First-principles data

SevenNet-l3i5 (machine-learned potential) run on La3SeO3 (R-3) finished: shear modulus (Hill average) = 35.59 GPa, Young's modulus (Hill average) = 92.46 GPa, elastic constant C11 = 128.6 GPa, elastic constant C12 = 64.70 GPa, elastic constant C13 = 45.01 GPa, elastic constant C33 = 125.1 GPa
SevenNet-0 (machine-learned potential) run on tetragonal Fe3CoNi12 (P4/mmm, tetragonal) finished: shear modulus (Hill average) = 58.02 GPa, Young's modulus (Hill average) = 157.0 GPa, elastic constant C11 = 225.9 GPa, elastic constant C12 = 155.7 GPa, elastic constant C13 = 155.5 GPa, elastic constant C33 = 221.7 GPa
SevenNet-0 (machine-learned potential) run on tetragonal ordered MnFe2Si0.5Ge0.5 (P4/mmm, tetragonal) finished: shear modulus (Hill average) = 65.46 GPa, Young's modulus (Hill average) = 178.1 GPa, elastic constant C11 = 342.3 GPa, elastic constant C12 = 102.1 GPa, elastic constant C13 = 192.8 GPa, elastic constant C33 = 247.1 GPa
SevenNet-0 (machine-learned potential) run on tetragonal NbCo2Pt (P4/mmm, tetragonal), on the lattice of VCo2Pt finished: shear modulus (Hill average) = 82.92 GPa, Young's modulus (Hill average) = 233.2 GPa, elastic constant C11 = 525.3 GPa, elastic constant C12 = 407.3 GPa, elastic constant C13 = 348.9 GPa, elastic constant C33 = 491.2 GPa
PET-OMAD-S+D3(BJ) (machine-learned potential) run on triclinic Li2SnI4 (P-1, triclinic), P-1 order finished: shear modulus (Hill average) = 10.78 GPa, Young's modulus (Hill average) = 27.72 GPa, highest zone-centre vibration of the computed cell = 282.1 cm⁻¹, energy relative to the C2/m order = -8.224 meV/atom, Poisson's ratio (Hill average) = 0.286, longitudinal speed of sound in a polycrystal = 2.647 km/s
MACE-MPA-0 (machine-learned potential) run on tetragonal BaMn2PAs (I4mm, tetragonal) finished: shear modulus (Hill average) = 45.58 GPa, Young's modulus (Hill average) = 114.9 GPa, elastic constant C11 = 131.7 GPa, elastic constant C12 = 48.62 GPa, elastic constant C13 = 58.58 GPa, elastic constant C33 = 125.3 GPa
MACE-MPA-0 (machine-learned potential) run on tetragonal WNi7 (I4/mmm, tetragonal) finished: shear modulus (Hill average) = 94.81 GPa, Young's modulus (Hill average) = 247.0 GPa, elastic constant C11 = 298.5 GPa, elastic constant C12 = 172.7 GPa, elastic constant C13 = 165.2 GPa, elastic constant C33 = 278.4 GPa
PET-MAD-S 1.6 (machine-learned potential) run on monoclinic In2Ga2N3As (Pm, monoclinic) finished: shear modulus (Hill average) = 28.42 GPa, Young's modulus (Hill average) = 76.76 GPa, Poisson's ratio (Hill average) = 0.350, longitudinal speed of sound in a polycrystal = 4.676 km/s, transverse speed of sound in a polycrystal = 2.244 km/s, elastic Debye temperature = 287.3 K
PET-OMat-S (machine-learned potential) run on orthorhombic TiV2CrN4 (Cmmm, orthorhombic) finished: shear modulus (Hill average) = 123.7 GPa, Young's modulus (Hill average) = 320.9 GPa, Poisson's ratio (Hill average) = 0.297, longitudinal speed of sound in a polycrystal = 8.456 km/s, transverse speed of sound in a polycrystal = 4.545 km/s, elastic Debye temperature = 728.1 K
DFT-PBEsol run on LuNbN2 (P63/mmc) finished: shear modulus (Hill average) = 188.2 GPa, Young's modulus (Hill average) = 456.6 GPa, elastic constant C11 = 501.9 GPa, elastic constant C12 = 148.6 GPa, elastic constant C13 = 137.0 GPa, elastic constant C33 = 541.0 GPa
DFT-r2SCAN run on trigonal BAl2Sb2As (P3m1, trigonal) finished: shear modulus (Hill average) = 27.73 GPa, Young's modulus (Hill average) = 72.53 GPa, elastic constant C11 = 87.13 GPa, elastic constant C12 = 49.09 GPa, elastic constant C13 = 34.28 GPa, elastic constant C33 = 170.0 GPa
PET-OMat-S (machine-learned potential) run on hexagonal MnNi6Hg (P-6m2, hexagonal) finished: shear modulus (Hill average) = 54.33 GPa, Young's modulus (Hill average) = 146.4 GPa, elastic constant C11 = 229.6 GPa, elastic constant C12 = 133.5 GPa, elastic constant C13 = 110.3 GPa, elastic constant C33 = 273.8 GPa